{"formula": "Al2Au2Ba", "sg": "P4/nmm, tetragonal", "xc": "MACE-MPA-0 (machine-learned potential)", "Voigt–Reuss–Hill shear modulus [GPa]": 26.99, "Young's modulus (Voigt–Reuss–Hill average) [GPa]": 70.54, "second-order elastic constant C11 [GPa]": 108.4, "second-order elastic constant C12 [GPa]": 30.13, "second-order elastic constant C13 [GPa]": 47.89, "second-order elastic constant C33 [GPa]": 80.41}
{"formula": "Sb2As5P5", "sg": "Pm", "case": "1 + 1 superlattice", "xc": "PET-OMAD-S (machine-learned potential)", "Voigt–Reuss–Hill shear modulus [GPa]": 27.09, "Young's modulus (Voigt–Reuss–Hill average) [GPa]": 65.80, "Hill-averaged Poisson ratio": 0.214, "v_L (polycrystal) [km s⁻¹]": 3.811, "transverse sound velocity v_t of the polycrystalline aggregate [km s⁻¹]": 2.298, "Debye temperature from elastic constants [K]": 274.9}
{"formula": "RbCu2Cl2I", "sg": "P21/m", "xc": "SevenNet-l3i5 (machine-learned potential)", "remark": "doubtful: it relaxed to a cell whose proportions differ from the given one's by over 8%", "Voigt–Reuss–Hill shear modulus [GPa]": 3.45, "Young's modulus (Voigt–Reuss–Hill average) [GPa]": 9.45, "highest Γ-point phonon frequency of the simulation cell [cm-1]": 219.4, "Hill-averaged Poisson ratio": 0.370, "v_L (polycrystal) [km s⁻¹]": 2.065, "transverse sound velocity v_t of the polycrystalline aggregate [km s⁻¹]": 0.937}
{"formula": "Ga2VPO8", "sg": "P-4", "case": "1 + 1 superlattice", "xc": "SevenNet-l3i5+D3(BJ) (machine-learned potential)", "Voigt–Reuss–Hill shear modulus [GPa]": 14.01, "Young's modulus (Voigt–Reuss–Hill average) [GPa]": 33.14, "Hill-averaged Poisson ratio": 0.182, "v_L (polycrystal) [km s⁻¹]": 3.480, "transverse sound velocity v_t of the polycrystalline aggregate [km s⁻¹]": 2.169, "Debye temperature from elastic constants [K]": 281.1}
{"formula": "Cd6YLa", "sg": "P4/nmm, tetragonal", "case": "(2,2) superlattice", "xc": "PET-OMAD-S (machine-learned potential)", "Voigt–Reuss–Hill shear modulus [GPa]": 14.20, "Young's modulus (Voigt–Reuss–Hill average) [GPa]": 39.26, "Hill-averaged Poisson ratio": 0.382, "v_L (polycrystal) [km s⁻¹]": 3.043, "transverse sound velocity v_t of the polycrystalline aggregate [km s⁻¹]": 1.329, "Debye temperature from elastic constants [K]": 156.4}
{"formula": "GaPd2CaSr", "sg": "C2, monoclinic", "case": "(1,1) superlattice", "xc": "PET-OMat-S (machine-learned potential)", "Voigt–Reuss–Hill shear modulus [GPa]": 20.86, "Young's modulus (Voigt–Reuss–Hill average) [GPa]": 55.12, "highest Γ-point phonon frequency of the simulation cell [cm-1]": 216.9, "Hill-averaged Poisson ratio": 0.321, "v_L (polycrystal) [km s⁻¹]": 3.696, "transverse sound velocity v_t of the polycrystalline aggregate [km s⁻¹]": 1.898}
{"formula": "Ag4Y2AlLa", "sg": "P4/mmm, tetragonal", "case": "(1,1) superlattice", "xc": "PET-OMat-S (machine-learned potential)", "Voigt–Reuss–Hill shear modulus [GPa]": 10.88, "Young's modulus (Voigt–Reuss–Hill average) [GPa]": 30.75, "Hill-averaged Poisson ratio": 0.413, "v_L (polycrystal) [km s⁻¹]": 3.249, "transverse sound velocity v_t of the polycrystalline aggregate [km s⁻¹]": 1.250, "Debye temperature from elastic constants [K]": 148.2}
{"formula": "Sr3Pb3N2Bi2", "sg": "P-6m2, hexagonal", "case": "(1,1) superlattice", "xc": "PET-OMAD-S (machine-learned potential)", "Voigt–Reuss–Hill shear modulus [GPa]": 17.60, "Young's modulus (Voigt–Reuss–Hill average) [GPa]": 45.50, "highest Γ-point phonon frequency of the simulation cell [cm-1]": 484.0, "Hill-averaged Poisson ratio": 0.293, "v_L (polycrystal) [km s⁻¹]": 2.696, "transverse sound velocity v_t of the polycrystalline aggregate [km s⁻¹]": 1.459}
{"formula": "Ir2GaGe", "sg": "Pmc21", "case": "1 + 1 superlattice", "xc": "PET-OMat-S (machine-learned potential)", "Voigt–Reuss–Hill shear modulus [GPa]": 63.40, "Young's modulus (Voigt–Reuss–Hill average) [GPa]": 169.9, "highest Γ-point phonon frequency of the simulation cell [cm-1]": 266.3, "Hill-averaged Poisson ratio": 0.340, "v_L (polycrystal) [km s⁻¹]": 4.307, "transverse sound velocity v_t of the polycrystalline aggregate [km s⁻¹]": 2.120}
{"formula": "Hf4In", "sg": "Immm", "xc": "PET-OMat-S (machine-learned potential)", "Voigt–Reuss–Hill shear modulus [GPa]": 47.54, "Young's modulus (Voigt–Reuss–Hill average) [GPa]": 123.0, "highest Γ-point phonon frequency of the simulation cell [cm-1]": 140.3, "Hill-averaged Poisson ratio": 0.294, "v_L (polycrystal) [km s⁻¹]": 3.633, "transverse sound velocity v_t of the polycrystalline aggregate [km s⁻¹]": 1.963}
{"formula": "IrFeRh6", "sg": "P-6m2, hexagonal", "case": "(1,1) superlattice", "xc": "MACE-MPA-0 (machine-learned potential)", "Voigt–Reuss–Hill shear modulus [GPa]": 122.6, "Young's modulus (Voigt–Reuss–Hill average) [GPa]": 318.1, "highest Γ-point phonon frequency of the simulation cell [cm-1]": 221.1, "Hill-averaged Poisson ratio": 0.297, "v_L (polycrystal) [km s⁻¹]": 5.750, "transverse sound velocity v_t of the polycrystalline aggregate [km s⁻¹]": 3.090}
{"formula": "Ni5Cu5Ti2", "sg": "Pmma, orthorhombic", "case": "(2,2) superlattice", "xc": "MACE-MPA-0 (machine-learned potential)", "Voigt–Reuss–Hill shear modulus [GPa]": 67.77, "Young's modulus (Voigt–Reuss–Hill average) [GPa]": 178.4, "Hill-averaged Poisson ratio": 0.316, "v_L (polycrystal) [km s⁻¹]": 5.596, "transverse sound velocity v_t of the polycrystalline aggregate [km s⁻¹]": 2.900, "Debye temperature from elastic constants [K]": 420.5}
{"formula": "HgCdSe2", "sg": "P-4m2, tetragonal", "case": "(1,1) superlattice", "xc": "r2SCAN", "Voigt–Reuss–Hill shear modulus [GPa]": 14.37, "Young's modulus (Voigt–Reuss–Hill average) [GPa]": 39.40, "Hill-averaged Poisson ratio": 0.371, "v_L (polycrystal) [km s⁻¹]": 3.243, "transverse sound velocity v_t of the polycrystalline aggregate [km s⁻¹]": 1.467, "Debye temperature from elastic constants [K]": 159.8}
{"formula": "AgGaS2", "sg": "P-4m2", "lab value": "AgGaS2 (I-42d): shear modulus 19 GPa, Young's modulus 52 GPa", "xc": "r2SCAN", "Voigt–Reuss–Hill shear modulus [GPa]": 22.22, "Young's modulus (Voigt–Reuss–Hill average) [GPa]": 60.19, "second-order elastic constant C11 [GPa]": 113.1, "second-order elastic constant C12 [GPa]": 31.15, "second-order elastic constant C13 [GPa]": 58.09, "second-order elastic constant C33 [GPa]": 103.0}
{"formula": "Er2B3C2", "sg": "Cmmm, orthorhombic", "xc": "SevenNet-0 (machine-learned potential)", "Voigt–Reuss–Hill shear modulus [GPa]": 56.83, "Young's modulus (Voigt–Reuss–Hill average) [GPa]": 149.0, "highest Γ-point phonon frequency of the simulation cell [cm-1]": 1554, "Hill-averaged Poisson ratio": 0.311, "v_L (polycrystal) [km s⁻¹]": 5.107, "transverse sound velocity v_t of the polycrystalline aggregate [km s⁻¹]": 2.675}
{"formula": "HgZnCd2S4", "sg": "Pc, monoclinic", "case": "(2,2) superlattice", "xc": "Stillinger-Weber (force field)", "Voigt–Reuss–Hill shear modulus [GPa]": 32.27, "Young's modulus (Voigt–Reuss–Hill average) [GPa]": 83.22, "Hill-averaged Poisson ratio": 0.289, "v_L (polycrystal) [km s⁻¹]": 4.468, "transverse sound velocity v_t of the polycrystalline aggregate [km s⁻¹]": 2.433, "Debye temperature from elastic constants [K]": 281.8}
{"formula": "rock-salt ZnO", "sg": "Fm-3m, cubic", "lab value": "ZnO (P63mc): shear modulus 45.6 GPa (ceramic, pore-free), Young's modulus 123.5 GPa (bulk reference value, conventional grain size), Poisson's ratio 0.34", "xc": "rigid-ion Morse (force field)", "Voigt–Reuss–Hill shear modulus [GPa]": 114.2, "Young's modulus (Voigt–Reuss–Hill average) [GPa]": 285.7, "second-order elastic constant C11 [GPa]": 326.5, "second-order elastic constant C12 [GPa]": 123.6, "second-order elastic constant C44 [GPa]": 123.6, "Hill-averaged Poisson ratio": 0.251}
{"formula": "Pd2Ni2Si", "sg": "Cmm2, orthorhombic", "case": "(2,2) superlattice", "xc": "PET-OMat-S (machine-learned potential)", "Voigt–Reuss–Hill shear modulus [GPa]": 51.42, "Young's modulus (Voigt–Reuss–Hill average) [GPa]": 139.6, "Hill-averaged Poisson ratio": 0.357, "v_L (polycrystal) [km s⁻¹]": 5.164, "transverse sound velocity v_t of the polycrystalline aggregate [km s⁻¹]": 2.434, "Debye temperature from elastic constants [K]": 340.8}
{"formula": "YLiMg2", "sg": "P4/mmm, tetragonal", "case": "(1,1) superlattice", "xc": "MACE-MPA-0 (machine-learned potential)", "Voigt–Reuss–Hill shear modulus [GPa]": 18.21, "Young's modulus (Voigt–Reuss–Hill average) [GPa]": 45.92, "Hill-averaged Poisson ratio": 0.261, "v_L (polycrystal) [km s⁻¹]": 4.776, "transverse sound velocity v_t of the polycrystalline aggregate [km s⁻¹]": 2.717, "Debye temperature from elastic constants [K]": 310.4}
{"formula": "TiTaSi", "sg": "P4/nbm, tetragonal", "case": "(2,2) superlattice", "xc": "PET-MAD-S 1.6 (machine-learned potential)", "Voigt–Reuss–Hill shear modulus [GPa]": 97.35, "Young's modulus (Voigt–Reuss–Hill average) [GPa]": 240.3, "Hill-averaged Poisson ratio": 0.234, "v_L (polycrystal) [km s⁻¹]": 5.574, "transverse sound velocity v_t of the polycrystalline aggregate [km s⁻¹]": 3.284, "Debye temperature from elastic constants [K]": 432.2}
{"formula": "Cr10WMo", "sg": "Pmma, orthorhombic", "case": "(2,2) superlattice", "xc": "SevenNet-0 (machine-learned potential)", "Voigt–Reuss–Hill shear modulus [GPa]": 33.91, "Young's modulus (Voigt–Reuss–Hill average) [GPa]": 96.75, "Hill-averaged Poisson ratio": 0.426, "v_L (polycrystal) [km s⁻¹]": 5.438, "transverse sound velocity v_t of the polycrystalline aggregate [km s⁻¹]": 1.947, "Debye temperature from elastic constants [K]": 284.8}
{"formula": "RhIrV2", "sg": "Cmmm, orthorhombic", "case": "(1,1) superlattice", "xc": "PET-OMat-S (machine-learned potential)", "Voigt–Reuss–Hill shear modulus [GPa]": 89.56, "Young's modulus (Voigt–Reuss–Hill average) [GPa]": 238.4, "Hill-averaged Poisson ratio": 0.331, "v_L (polycrystal) [km s⁻¹]": 5.444, "transverse sound velocity v_t of the polycrystalline aggregate [km s⁻¹]": 2.736, "Debye temperature from elastic constants [K]": 381.1}
{"formula": "PdNiCuTa", "sg": "Pmm2, orthorhombic", "case": "(2,2) superlattice", "xc": "PET-OMat-S (machine-learned potential)", "Voigt–Reuss–Hill shear modulus [GPa]": 68.15, "Young's modulus (Voigt–Reuss–Hill average) [GPa]": 183.1, "Hill-averaged Poisson ratio": 0.343, "v_L (polycrystal) [km s⁻¹]": 4.814, "transverse sound velocity v_t of the polycrystalline aggregate [km s⁻¹]": 2.351, "Debye temperature from elastic constants [K]": 327.9}
{"formula": "Au2TaMg", "sg": "P4/mmm, tetragonal", "xc": "MACE-MPA-0 (machine-learned potential)", "Voigt–Reuss–Hill shear modulus [GPa]": 45.78, "Young's modulus (Voigt–Reuss–Hill average) [GPa]": 122.2, "second-order elastic constant C11 [GPa]": 172.5, "second-order elastic constant C12 [GPa]": 94.90, "second-order elastic constant C13 [GPa]": 109.6, "second-order elastic constant C33 [GPa]": 140.1}
{"formula": "Cr4BC", "sg": "P4/nbm, tetragonal", "case": "(1,1) superlattice", "xc": "SevenNet-0 (machine-learned potential)", "Voigt–Reuss–Hill shear modulus [GPa]": 105.9, "Young's modulus (Voigt–Reuss–Hill average) [GPa]": 285.5, "Hill-averaged Poisson ratio": 0.348, "v_L (polycrystal) [km s⁻¹]": 8.043, "transverse sound velocity v_t of the polycrystalline aggregate [km s⁻¹]": 3.879, "Debye temperature from elastic constants [K]": 622.3}
{"formula": "AgAl", "sg": "P-3m1, trigonal", "case": "(2,2) superlattice", "xc": "PET-MAD-S 1.6 (machine-learned potential)", "Voigt–Reuss–Hill shear modulus [GPa]": 29.06, "Young's modulus (Voigt–Reuss–Hill average) [GPa]": 78.95, "Hill-averaged Poisson ratio": 0.358, "v_L (polycrystal) [km s⁻¹]": 4.417, "transverse sound velocity v_t of the polycrystalline aggregate [km s⁻¹]": 2.076, "Debye temperature from elastic constants [K]": 272.7}
{"formula": "NiSnBiSb", "sg": "Pm", "case": "1 + 1 superlattice", "xc": "MACE-MPA-0 (machine-learned potential)", "Voigt–Reuss–Hill shear modulus [GPa]": 8.85, "Young's modulus (Voigt–Reuss–Hill average) [GPa]": 24.94, "Hill-averaged Poisson ratio": 0.409, "v_L (polycrystal) [km s⁻¹]": 2.867, "transverse sound velocity v_t of the polycrystalline aggregate [km s⁻¹]": 1.126, "Debye temperature from elastic constants [K]": 122.0}
{"formula": "Au5Ag5Pt2", "sg": "Pmma, orthorhombic", "case": "(2,2) superlattice", "xc": "PET-MAD-S 1.6 (machine-learned potential)", "Voigt–Reuss–Hill shear modulus [GPa]": 29.39, "Young's modulus (Voigt–Reuss–Hill average) [GPa]": 81.34, "Hill-averaged Poisson ratio": 0.384, "v_L (polycrystal) [km s⁻¹]": 3.180, "transverse sound velocity v_t of the polycrystalline aggregate [km s⁻¹]": 1.381, "Debye temperature from elastic constants [K]": 179.9}
{"formula": "Zr2Ta2Pt4SiGe3", "sg": "P1", "case": "2 + 2 superlattice", "xc": "PET-OMAD-S (machine-learned potential)", "Voigt–Reuss–Hill shear modulus [GPa]": 69.01, "Young's modulus (Voigt–Reuss–Hill average) [GPa]": 184.6, "Hill-averaged Poisson ratio": 0.338, "v_L (polycrystal) [km s⁻¹]": 4.550, "transverse sound velocity v_t of the polycrystalline aggregate [km s⁻¹]": 2.253, "Debye temperature from elastic constants [K]": 298.9}
{"formula": "CoRuCuAl2", "sg": "P4mm", "case": "1 + 1 superlattice", "xc": "PET-OMat-S (machine-learned potential)", "Voigt–Reuss–Hill shear modulus [GPa]": 78.34, "Young's modulus (Voigt–Reuss–Hill average) [GPa]": 203.4, "Hill-averaged Poisson ratio": 0.298, "v_L (polycrystal) [km s⁻¹]": 6.105, "transverse sound velocity v_t of the polycrystalline aggregate [km s⁻¹]": 3.275, "Debye temperature from elastic constants [K]": 467.7}
{"formula": "Pt3Ta", "sg": "P-6m2, hexagonal", "xc": "MACE-MPA-0 (machine-learned potential)", "Voigt–Reuss–Hill shear modulus [GPa]": 48.05, "Young's modulus (Voigt–Reuss–Hill average) [GPa]": 134.6, "second-order elastic constant C11 [GPa]": 306.3, "second-order elastic constant C12 [GPa]": 207.4, "second-order elastic constant C13 [GPa]": 163.3, "second-order elastic constant C33 [GPa]": 358.7}
{"formula": "GaAlPdLa", "sg": "Amm2, orthorhombic", "case": "(1,1) superlattice", "xc": "PET-MAD-S 1.6 (machine-learned potential)", "Voigt–Reuss–Hill shear modulus [GPa]": 24.69, "Young's modulus (Voigt–Reuss–Hill average) [GPa]": 66.37, "highest Γ-point phonon frequency of the simulation cell [cm-1]": 268.9, "Hill-averaged Poisson ratio": 0.344, "v_L (polycrystal) [km s⁻¹]": 3.970, "transverse sound velocity v_t of the polycrystalline aggregate [km s⁻¹]": 1.935}